Computed values

compound; symmetry; functional; result
CsGaO2; Pbca; r2SCAN; "⟨q_Bader⟩(Cs) 0.84 e; ⟨q_Bader⟩(Ga) 1.93 e; ⟨q_Bader⟩(O) -1.39 e"
LiFe(SO4)(OH); P21/c; r²SCAN+U; "⟨q_Bader⟩(Li) 0.91 e; ⟨q_Bader⟩(Fe) 1.52 e; ⟨q_Bader⟩(H) 0.61 e; ⟨q_Bader⟩(S) 4.09 e; ⟨q_Bader⟩(O) -1.43 e"
Cu₃Ag₂Au₃; Immm; r2SCAN; "⟨q_Bader⟩(Cu) 0.33 e; ⟨q_Bader⟩(Ag) 0.08 e; ⟨q_Bader⟩(Au) -0.38 e"
Gd₆AmO₁₂; R3̄; r2SCAN; "⟨q_Bader⟩(Gd) 2.15 e; ⟨q_Bader⟩(Am) 2.51 e; ⟨q_Bader⟩(O) -1.29 e"
GaPTeS₃; P1; r²SCAN+rVV10; "⟨q_Bader⟩(Ga) 1.12 e; ⟨q_Bader⟩(P) 1.04 e; ⟨q_Bader⟩(Te) -0.01 e; ⟨q_Bader⟩(S) -0.72 e"
HfTi2Ru3; P4/mmm; r2SCAN; "⟨q_Bader⟩(Hf) 1.54 e; ⟨q_Bader⟩(Ti) 1.46 e; ⟨q_Bader⟩(Ru) -1.48 e"
CaSnO3; P21/c; r2SCAN; "⟨q_Bader⟩(Ca) 1.60 e; ⟨q_Bader⟩(Sn) 2.53 e; ⟨q_Bader⟩(O) -1.38 e"
K₄RuO₄; I4/m; r2SCAN; "⟨q_Bader⟩(K) 0.82 e; ⟨q_Bader⟩(Ru) 1.38 e; ⟨q_Bader⟩(O) -1.16 e"
CrNb2Se6; P-1; r²SCAN+rVV10; "⟨q_Bader⟩(Cr) 1.20 e; ⟨q_Bader⟩(Nb) 1.67 e; ⟨q_Bader⟩(Se) -0.76 e"
PrRhGe₃; I4mm; r2SCAN; "⟨q_Bader⟩(Pr) 1.60 e; ⟨q_Bader⟩(Rh) -0.94 e; ⟨q_Bader⟩(Ge) -0.22 e"
LaAu₄Si₂; Cmmm; r2SCAN; "⟨q_Bader⟩(La) 1.67 e; ⟨q_Bader⟩(Au) -0.61 e; ⟨q_Bader⟩(Si) 0.38 e"
BiTa₇O₁₉; P6₃22; r2SCAN; "⟨q_Bader⟩(Bi) 2.09 e; ⟨q_Bader⟩(Ta) 3.08 e; ⟨q_Bader⟩(O) -1.24 e"
RhPt2Cu; P4/mmm; r2SCAN; "⟨q_Bader⟩(Rh) 0.10 e; ⟨q_Bader⟩(Pt) -0.27 e; ⟨q_Bader⟩(Cu) 0.45 e"
ZrCo3B2; P6/mmm; r2SCAN; "⟨q_Bader⟩(Zr) 1.73 e; ⟨q_Bader⟩(Co) -0.28 e; ⟨q_Bader⟩(B) -0.45 e"
TiMnRuGa; F-43m; r2SCAN; "⟨q_Bader⟩(Ti) 1.27 e; ⟨q_Bader⟩(Mn) 0.15 e; ⟨q_Bader⟩(Ru) -1.31 e; ⟨q_Bader⟩(Ga) -0.11 e"
Ag₃In(PO₄)₂; C2/m; r2SCAN; "⟨q_Bader⟩(Ag) 0.71 e; ⟨q_Bader⟩(In) 2.13 e; ⟨q_Bader⟩(P) 3.86 e; ⟨q_Bader⟩(O) -1.50 e"